Simulation summary

tetragonal Hf$_{4}$RhIn intermetallic [P4/mmm], -2.4% biaxial strain in the (001) plane by r²SCAN => strain perpendicular to the (001) plane 4.218 %
tetragonal platinum(II) sulfide, -0.5% uniaxial strain along [100] by rev-vdW-DF2 => frequency of the lowest Γ-point optical mode (negative values denote imaginary frequencies) 103.7 cm-1
Au2SnSb [R-3m] by HSE06 => density of states N(E) averaged over approximately E$_{F}$ ± 0.2 eV 0.394 states/eV per atom, mean Fermi velocity ⟨v$_{F}$⟩ 11.12 10⁵ m/s, G$_{H}$ 15.99 GPa, E$_{Hill}$ 45.07 GPa, stiffness matrix element C11 109.7 GPa, stiffness matrix element C12 60.99 GPa
triclinic ordered RuAl$_{0.75}$In$_{2.25}$ [P1], +2.4% biaxial strain in the (001) plane by GGA-PBEsol => frequency of the lowest Γ-point optical mode (negative values denote imaginary frequencies) 46.61 cm-1
MgTiIrGa [F-43m], on the lattice of MgTiIrAl by PBEsol+DMFT => largest long-lived d-shell local moment in the paramagnetic state 0.059 Bohr magnetons, largest instantaneous d-shell magnetic moment 1.629 Bohr magnetons
hexagonal Pd$_{5}$Cu intermetallic [P-62m] by rSCAN (remark: doubtful) => density of states N(E) averaged over approximately E$_{F}$ ± 0.2 eV 1.800 states/eV per atom
rhombohedral CdTl$_{4}$Sb$_{4}$Te [R3m], on the lattice of CdTl4Sb4Se by HSE12s => calculated electronic band gap 0.00 eV
CsK3H4 [I4/mmm], at 3 GPa by HSE06 => calculated electronic band gap 3.32 eV
rhombohedral Cs$_{3}$Rb$_{2}$CuSb$_{2}$ (cesium rubidium copper antimonide) [R-3m] by PET-OMAD-S (machine-learned potential) => V/N 40.2 Å3/atom
tetragonal SrCaSi (strontium calcium silicide) [P4$_{2}$/mmc] by LDA => frequency of the lowest Γ-point optical mode (negative values denote imaginary frequencies) 42.31 cm-1
B2 iron monosilicide, at 12 GPa by HSE06 => V/N 9.6 Å3/atom
tetragonal Ir$_{3}$Ga$_{2}$Al intermetallic [P4/mmm], +1.5% biaxial strain in the (001) plane by GGA-PBEsol (remark: doubtful: the average over energy may be far from the value at the Fermi level itself, and can even change the other way) => density of states N(E) averaged over approximately E$_{F}$ ± 0.2 eV 0.481 states/eV per atom